Calculated properties

crystal, symmetry, system, method, remark, result
Nb6FeBi2 intermetallic, No. 189, (11-20) in-plane biaxial strain of -4.5%, DFT (PBEsol), -, density of states within about 0.2 eV of the Fermi energy 0.849 states/eV per atom; strain energy per atom 48.29 meV/atom; average in-plane stress (tensile positive) -9.148 GPa
Ni2Ti2SiGe, No. 11, at 4 gigapascals, DFT (r2SCAN), -, longest Ni–X distance (X = first-shell neighbor) 2.961 Å; volumetric strain -2.120 %
Mg14Si5O24, No. 55, "+2% biaxial strain in (001), no Poisson relaxation", hybrid DFT (HSE06), -, calculated electronic band gap 6.37 eV
Hg2ZnMg3S4Se2, No. 1, -, DFT (PBEsol), -, electron effective mass 0.17 m_e
MnRh2Pb4, P4/mmm, -, DFT (r2SCAN), not the ground state, B_0 85 GPa
PbInAlMgO6, No. 146, -, MACE-MPA-0 (machine-learned potential), -, second-order elastic constant C44 64.07 GPa; VRH Poisson's ratio 0.303; longitudinal wave speed c_L in a polycrystal 6.122 km/s; transverse acoustic velocity v_T in polycrystalline form 3.257 km/s; elastic Debye temperature θ_D 477.2 K
magnesium lanthanum tantalum oxide Mg2LaTaO6, No. 148, -, hybrid DFT (HSE06), -, strong optical absorption onset E_onset at 10 μm⁻¹ 6.109 eV; power reflection coefficient at 589 nm 9.961 %; real part of the complex refractive index at 589 nm 1.922; extinction coefficient k at 589 nm 0.000; real part of the complex refractive index at 193 nm 2.924; extinction coefficient k at 193 nm 0.775
silver dicyanamide, No. 63, -, DFT (r2SCAN), doubtful, lattice parameter along the a axis 3.531 Å
Mg2PbSe2Te, No. 71, -, MACE-MPA-0 (machine-learned potential), -, cell volume per atom 26.2 Å^3/atom
ZnCu2GeSTe3, No. 8, (001) in-plane biaxial strain of -1.2%, DFT (r2SCAN), -, lattice parameter along the a axis 8.131 Å; lattice parameter b 8.204 Å; unit-cell parameter c 7.123 Å; density 5.750 g cm⁻³; mean nearest-neighbour (NN) spacing 2.395 Å; d_min(Cu–first shell) 2.264 Å
WPt3 intermetallic, No. 223, -, DFT (r2SCAN), -, cell volume per atom 15.6 Å^3/atom
sulfur, No. 20, -, HSE06+D3(BJ), -, "calculated direct gap E_g,dir 2.846 eV"
beryllium mercury zinc selenide BeHgZn3Se5, No. 21, "C2 configuration, 40% heteroatomic pairs", hybrid DFT (HSE06), -, density 5.799 g cm⁻³; mean nearest-neighbour (NN) spacing 2.430 Å; lattice parameter along the a axis 5.649 Å; lattice parameter b 28.75 Å; unit-cell parameter c 5.647 Å
HfMn2Ni9 intermetallic, No. 139, "I4/mmm configuration, 67% heteroatomic pairs", PET-OMat-S (machine-learned potential), -, B_0 171 GPa
indium aluminum oxide In3AlO6, No. 36, -, MACE-MPA-0 (machine-learned potential), -, lowest optical phonon frequency at Γ (imaginary shown as negative) 58.04 cm-1
GaNF, C2/m, -, r2SCAN+rVV10, doubtful, reciprocal of the direction-averaged inverse hole effective mass 4.681 m_e